First-principles data

a collision-limit estimate on CCSD(T)//PBE0-D3(BJ) gives the gas-phase reaction AlH2(OtBu) → AlH(OtBu) + H (remark: not checked against measurements) an upper-limit estimate of log10(k∞ / s⁻¹) at T = 200 °C of -22.3, an upper-limit estimate of log10(k∞ / s⁻¹) at T = 300 °C of -15.5 and an upper-limit estimate of log10(k∞ / s⁻¹) at T = 400 °C of -10.7. a collision-limit estimate on ωB97M-V//PBE0-D3(BJ) predicts that the gas-phase reaction HfH(OMe)3 → HfH(OMe)2 + OMe (remark: not checked against measurements) has an upper-limit estimate of log10(k∞ / s⁻¹) at T = 200 °C of -37.5, an upper-limit estimate of log10(k∞ / s⁻¹) at T = 300 °C of -27.5 and an upper-limit estimate of log10(k∞ / s⁻¹) at T = 400 °C of -20.5. a collision-limit estimate on ωB97M(2)//PBE0-D3(BJ) gives the gas-phase reaction MoCl5(NH3) → MoCl5 + NH3 (remark: not checked against measurements) an upper-limit estimate of log10(k∞ / s⁻¹) at T = 200 °C of 6.1, an upper-limit estimate of log10(k∞ / s⁻¹) at T = 300 °C of 8.2 and an upper-limit estimate of log10(k∞ / s⁻¹) at T = 400 °C of 9.6. a collision-limit estimate on ωB97M(2)//PBE0-D3(BJ) gives the gas-phase reaction [GaH2(OtBu)]2 → 2 GaH2(OtBu) (remark: not checked against measurements) an upper-limit estimate of log10(k∞ / s⁻¹) at T = 200 °C of -1.4, an upper-limit estimate of log10(k∞ / s⁻¹) at T = 300 °C of 2.4 and an upper-limit estimate of log10(k∞ / s⁻¹) at T = 400 °C of 5.1. a collision-limit estimate on ωB97M-V//PBE0-D3(BJ) gives the gas-phase reaction SnH2(C2H4) → SnH2 + C2H4 (remark: not checked against measurements) an upper-limit estimate of log10(k∞ / s⁻¹) at T = 200 °C of 11.2, an upper-limit estimate of log10(k∞ / s⁻¹) at T = 300 °C of 12.2 and an upper-limit estimate of log10(k∞ / s⁻¹) at T = 400 °C of 12.8. a collision-limit estimate on ωB97M(2)//PBE0-D3(BJ) gives the gas-phase reaction [In(OH)3]2 → 2 In(OH)3 (remark: not checked against measurements) an upper-limit estimate of log10(k∞ / s⁻¹) at T = 200 °C of -4.8, an upper-limit estimate of log10(k∞ / s⁻¹) at T = 300 °C of -0.9 and an upper-limit estimate of log10(k∞ / s⁻¹) at T = 400 °C of 1.9. a collision-limit estimate on PBE0-D3(BJ) predicts that the gas-phase reaction MoF5(SH) → MoF5 + SH (remark: not checked against measurements) has an upper-limit estimate of log10(k∞ / s⁻¹) at T = 200 °C of 4.5, an upper-limit estimate of log10(k∞ / s⁻¹) at T = 300 °C of 6.9 and an upper-limit estimate of log10(k∞ / s⁻¹) at T = 400 °C of 8.6. a collision-limit estimate on ωB97M(2)//PBE0-D3(BJ) predicts that the gas-phase reaction As(SiMe3)Cl2 → AsCl2 + SiMe3 (remark: not checked against measurements) has an upper-limit estimate of log10(k∞ / s⁻¹) at T = 200 °C of -10.9, an upper-limit estimate of log10(k∞ / s⁻¹) at T = 300 °C of -5.7 and an upper-limit estimate of log10(k∞ / s⁻¹) at T = 400 °C of -2.0. a collision-limit estimate on ωB97M(2)//PBE0-D3(BJ) gives the gas-phase reaction GaMe2(SiH3) → GaMe2 + SiH3 (remark: not checked against measurements) an upper-limit estimate of log10(k∞ / s⁻¹) at T = 200 °C of -14.5, an upper-limit estimate of log10(k∞ / s⁻¹) at T = 300 °C of -8.9 and an upper-limit estimate of log10(k∞ / s⁻¹) at T = 400 °C of -5.0. a collision-limit estimate on ωB97M-V//PBE0-D3(BJ) predicts that the gas-phase reaction [Mo(NH2)4]2 → 2 Mo(NH2)4 (remark: not checked against measurements; the functionals disagree widely; spin-contaminated) has an upper-limit estimate of log10(k∞ / s⁻¹) at T = 200 °C of 2.0, an upper-limit estimate of log10(k∞ / s⁻¹) at T = 300 °C of 5.2 and an upper-limit estimate of log10(k∞ / s⁻¹) at T = 400 °C of 7.4. a collision-limit estimate on r2SCAN-D4//PBE0-D3(BJ) predicts that the gas-phase reaction AlMe2Br → AlMe2 + Br (remark: not checked against measurements) has an upper-limit estimate of log10(k∞ / s⁻¹) at T = 200 °C of -31.9, an upper-limit estimate of log10(k∞ / s⁻¹) at T = 300 °C of -23.5 and an upper-limit estimate of log10(k∞ / s⁻¹) at T = 400 °C of -17.6. a collision-limit estimate on ωB97M-V//PBE0-D3(BJ) gives the gas-phase reaction MoCl(OH)4 → MoCl(OH)3 + OH (remark: not checked against measurements) an upper-limit estimate of log10(k∞ / s⁻¹) at T = 200 °C of -14.9, an upper-limit estimate of log10(k∞ / s⁻¹) at T = 300 °C of -9.2 and an upper-limit estimate of log10(k∞ / s⁻¹) at T = 400 °C of -5.2. a collision-limit estimate on CCSD(T)//PBE0-D3(BJ) gives the gas-phase reaction LaCp3(CO) → LaCp3 + CO (remark: not checked against measurements; at the collision or kT/h limit) an upper-limit estimate of log10(k∞ / s⁻¹) at T = 300 °C of 13.1. a collision-limit estimate on r2SCAN-D4//PBE0-D3(BJ) predicts that the gas-phase reaction CoCl2 → CoCl + Cl (remark: not checked against measurements) has an upper-limit estimate of log10(k∞ / s⁻¹) at T = 200 °C of -30.6, an upper-limit estimate of log10(k∞ / s⁻¹) at T = 300 °C of -22.4 and an upper-limit estimate of log10(k∞ / s⁻¹) at T = 400 °C of -16.6. a collision-limit estimate on CCSD(T)//PBE0-D3(BJ) predicts that the gas-phase reaction ZrCl2(NH2)2 → ZrCl(NH2)2 + Cl (remark: not checked against measurements) has an upper-limit estimate of log10(k∞ / s⁻¹) at T = 200 °C of -37.3, an upper-limit estimate of log10(k∞ / s⁻¹) at T = 300 °C of -27.9 and an upper-limit estimate of log10(k∞ / s⁻¹) at T = 400 °C of -21.3. a collision-limit estimate on PBE0-D3(BJ) gives the gas-phase reaction Mn(MeCp)(CO)3 → Mn(MeCp)(CO)2 + CO (remark: not checked against measurements; a ground state's spin is unsure) an upper-limit estimate of log10(k∞ / s⁻¹) at T = 200 °C of -3.2, an upper-limit estimate of log10(k∞ / s⁻¹) at T = 300 °C of 0.7 and an upper-limit estimate of log10(k∞ / s⁻¹) at T = 400 °C of 3.4. a collision-limit estimate on r2SCAN-D4//PBE0-D3(BJ) predicts that the gas-phase reaction WCl5(AsH3) → WCl5 + AsH3 (remark: not checked against measurements; spin-orbit coupling is treated only roughly; at the collision or kT/h limit) has an upper-limit estimate of log10(k∞ / s⁻¹) at T = 400 °C of 13.1. a collision-limit estimate on CCSD(T)//PBE0-D3(BJ) gives the gas-phase reaction ReCl4 → ReCl3 + Cl (remark: not checked against measurements; a ground state's spin is unsure) an upper-limit estimate of log10(k∞ / s⁻¹) at T = 200 °C of -15.8, an upper-limit estimate of log10(k∞ / s⁻¹) at T = 300 °C of -10.1 and an upper-limit estimate of log10(k∞ / s⁻¹) at T = 400 °C of -6.0. a collision-limit estimate on ωB97M(2)//PBE0-D3(BJ) predicts that the gas-phase reaction Al(SH)3 → Al(SH)2 + SH (remark: not checked against measurements) has an upper-limit estimate of log10(k∞ / s⁻¹) at T = 200 °C of -25.1, an upper-limit estimate of log10(k∞ / s⁻¹) at T = 300 °C of -17.6 and an upper-limit estimate of log10(k∞ / s⁻¹) at T = 400 °C of -12.4. a collision-limit estimate on PBE0-D3(BJ) predicts that the gas-phase reaction TaCl3 → TaCl2 + Cl (remark: not checked against measurements; a ground state's spin is unsure) has an upper-limit estimate of log10(k∞ / s⁻¹) at T = 200 °C of -33.6, an upper-limit estimate of log10(k∞ / s⁻¹) at T = 300 °C of -24.8 and an upper-limit estimate of log10(k∞ / s⁻¹) at T = 400 °C of -18.7. a collision-limit estimate on ωB97M-V//PBE0-D3(BJ) predicts that the gas-phase reaction AsCl2Br → AsCl2 + Br (remark: not checked against measurements) has an upper-limit estimate of log10(k∞ / s⁻¹) at T = 200 °C of -9.9, an upper-limit estimate of log10(k∞ / s⁻¹) at T = 300 °C of -5.3 and an upper-limit estimate of log10(k∞ / s⁻¹) at T = 400 °C of -2.1. a collision-limit estimate on ωB97M-V//PBE0-D3(BJ) gives the gas-phase reaction NbCl5 → NbCl4 + Cl (remark: not checked against measurements) an upper-limit estimate of log10(k∞ / s⁻¹) at T = 200 °C of -11.9, an upper-limit estimate of log10(k∞ / s⁻¹) at T = 300 °C of -6.8 and an upper-limit estimate of log10(k∞ / s⁻¹) at T = 400 °C of -3.2. a collision-limit estimate on ωB97M(2)//PBE0-D3(BJ) predicts that the gas-phase reaction TaCl(OiPr)4 → Ta(OiPr)4 + Cl (remark: not checked against measurements) has an upper-limit estimate of log10(k∞ / s⁻¹) at T = 200 °C of -34.3, an upper-limit estimate of log10(k∞ / s⁻¹) at T = 300 °C of -25.3 and an upper-limit estimate of log10(k∞ / s⁻¹) at T = 400 °C of -19.1. a collision-limit estimate on CCSD(T)//PBE0-D3(BJ) predicts that the gas-phase reaction PH2 → PH + H (remark: not checked against measurements) has an upper-limit estimate of log10(k∞ / s⁻¹) at T = 200 °C of -19.3, an upper-limit estimate of log10(k∞ / s⁻¹) at T = 300 °C of -13.2 and an upper-limit estimate of log10(k∞ / s⁻¹) at T = 400 °C of -8.9.